## a-InGaZnO4 model prepared by cooling at 3 K/ps, In atom (bonded to 5 O; 3.86 Å from the defect) at an O vacancy holding two H (charge 0; as two H on metals; the missing O was bonded to 3 Ga; nearest metals Ga at 1.6 Å, Ga at 2.1 Å, Ga at 2.8 Å, Ga at 2.9 Å and Zn at 3.3 Å)
r2SCAN results
remark: such values missed their lab check, which had only other elements; a learned potential made the glass; includes a lasting rearrangement of the glass
quadrupole coupling C_Q of ¹¹⁵In: -281 MHz
field-gradient asymmetry η: 0.31